Calculated properties

Task: estimate the MACE-MPA-0 (machine-learned potential) result for a neutral S vacancy in InAlS2 (I4/mcm) (32-atom cell, from the pure elements).
Answer: E_form 3.1 eV

Q: What does PBEsol give for a neutral tellurium interstitial in rhombohedral Ge1 P3 Te4 Y8 (R-3m) (32-atom cell)?
A: The electronic DOS in a window of about ±0.4 eV centered on the Fermi energy is 0.334 states/eV per atom.

Task: estimate the HSE06 result for orthorhombic Ba1 Mg1 Si1 (Pnma).
Answer: calculated widest band gap in the vicinity of the Fermi level 0.387 eV and calculated HOMO-LUMO gap 0.387 eV

Task: estimate the GW (G₀W₀@r2SCAN) result for tetragonal Br1 Sb1 Sr2 (I41/amd).
Answer: calculated bandgap 2.1 eV

Task: estimate the MACE-MPA-0+D3(BJ) (machine-learned potential) result for monoclinic S7 Se1 Sn3 Zr1 (Pm).
Answer: heat of formation -0.8 eV atom⁻¹

Q: What does MS0 give for hexagonal Ag1 Au3 (P63/mmc)?
A: The electronic DOS in a window of about ±0.2 eV centered on the Fermi energy is 0.300 states/eV per atom.

Q: What does r2SCAN give for orthorhombic O4 Ti1 V1(010) surface (Imm2) (5.6 Å film)?
A: The specific surface energy is 0.7 J/m2.

Task: estimate the TASK result for trigonal Al6 P5 Sb1 (P3m1).
Answer: calculated widest band gap in the vicinity of the Fermi level 0.504 eV and calculated HOMO-LUMO gap 0.504 eV

Q: What does SOGGA give for a neutral missing niobium atom (site 2 of 3) in trigonal Ge7 Nb10 (P-31m) (34-atom cell, Ge-rich) (remark: doubtful: it includes the strain energy of another functional's geometry)?
A: The E_form is 1.5 eV.

Task: estimate the r2SCAN+rVV10 result for a neutral missing nickel atom (next to 12 Ni) in cubic Al1 Ni7 (Fm-3m) (32-atom cell).
Answer: electronic DOS in a window of about ±0.4 eV centered on the Fermi energy 0.932 states/eV per atom, spin polarization near E_F -64.79 %, net spin magnetic moment per cell 15.87 Bohr magnetons and highest spin magnetic moment among all atomic sites 0.959 Bohr magnetons

Q: What does LDA give for rhombohedral Al4 Rh3 (R-3m)?
A: The electronic DOS in a window of about ±0.2 eV centered on the Fermi energy is 0.476 states/eV per atom.

Task: estimate the r2SCAN+rVV10 result for tetragonal Cl2 Co2 O4 Sr3(101) surface (I4/mmm) (3.8 Å film).
Answer: magnetic moment 0.5 μB/atom

Q: What does HISS give for the (010) surface of Sc6ZnSe5 (C2/m) (5.7 Å film) (remark: doubtful: it includes the strain energy of another functional's geometry)?
A: The specific surface energy is 0.9 J/m2.

Task: estimate the PBEsol result for monoclinic Fe8 Hf5 In2 Zr1 (C2/m).
Answer: heat of formation -0.2 eV atom⁻¹

Q: What does r2SCAN give for a (100) film of B2 Ti2 W1 (about 9 Å thick (on the ordered crystal's own axes), with Zr for the outermost Ti)?
A: The WF is 3.4 eV.

Task: estimate the optPBE-vdW result for a neutral silicon antisite on the germanium site in monoclinic C1 Ge1 Si8 (Cm) (60-atom cell, from the pure elements) (remark: doubtful: it includes the strain energy of another functional's geometry).
Answer: E_form -0.1 eV

Q: What does r2SCAN+rVV10 give for a neutral missing manganese atom in tetragonal Al1 Mn2 Si1 (P4/mmm) (32-atom cell, from the pure elements) (remark: doubtful: it includes the strain energy of another functional's geometry)?
A: The E_form is 0.2 eV.

Task: estimate the HSE06 result for Al2AsSb (C2/m).
Answer: electronic DOS in a window of about ±0.4 eV centered on the Fermi energy 0.312 states/eV per atom

Task: estimate the MS-PBEl result for trigonal Ba1 Bi1 H1 Mg1(11-20) surface (P3m1) (4.8 Å film) (remark: doubtful: it includes the strain energy of another functional's geometry).
Answer: specific surface energy 0.5 J/m2

Task: estimate the PBEsol result for BaPt2Au3 (P6/mmm).
Answer: atomic volume 20 A^3/atom

Task: estimate the TASK result for Zr3NiLi2Al3 (P-62m).
Answer: calculated bandgap 0.0 eV

Q: What does r2SCAN give for Pd2AgAuSb8 (I4/mmm)?
A: The atomic volume is 25 A^3/atom.

Q: What does MS0 give for monoclinic Au1 Cs1 S1 Se2(001) surface (C2/c) (7.0 Å film)?
A: The E_vac − E_CBM is 2.9 eV.

Q: What does r2SCAN give for a neutral gallium antisite on the yttrium site in tetragonal Ga2 Ni1 Rh4 Y1 (P4/mmm) (32-atom cell, from the pure elements)?
A: The E_form is 0.8 eV.

Task: estimate the HSE06 result for a hafnium dopant on a molybdenum site in wolframite-type magnesium molybdate (P2/c) (1 in 4) (remark: doubtful: it includes the strain energy of another functional's geometry).
Answer: substitution energy E_sub 0.1 eV

Q: What does r2SCAN+D4 give for an antimony dopant on a selenium site (next to 2 Cd and 2 Zn) in orthorhombic Cd1 Se4 Zn3 (Amm2) (1 in 16) (remark: doubtful: it includes the strain energy of another functional's geometry)?
A: The substitution energy E_sub is 2.7 eV.

Task: estimate the LDA result for an indium dopant on a tin site (next to 4 S and 2 Se) in monoclinic S3 Se1 Sn1 Zr1 (C2/m) (1 in 4) (remark: doubtful: it includes the strain energy of another functional's geometry).
Answer: substitution energy E_sub 0.2 eV

Task: estimate the HSE06 result for the (010) surface of MgPd3P (P21/m) (5.9 Å film) (remark: doubtful: it includes the strain energy of another functional's geometry).
Answer: specific surface energy 1.0 J/m2

Task: estimate the r2SCAN+SOC result for monoclinic Se3 Y1 Zr1(010) surface (P21/m) (5.7 Å film).
Answer: electronic DOS in a window of about ±0.2 eV centered on the Fermi energy 0.443 states/eV per atom

Q: What does r2SCAN give for hexagonal Ni2 Ti1 (P63/mmc)?
A: The atomic volume is 12 A^3/atom.

Q: What does HSE06@PBE give for orthorhombic Mg2 S1 Se1 (Pmmn)?
A: The calculated bandgap is 2.9 eV.

Q: What does r2SCANh give for Mo2S2SeTe (R3m)?
A: The calculated widest band gap in the vicinity of the Fermi level is 0.898 eV and the calculated HOMO-LUMO gap is 0.898 eV.